First-principles data

We ran r2SCAN+D4 on HfH₂TeO₆ (space group Cm, monoclinic) and found that its average volume per atom is 11.4 Å³/atom.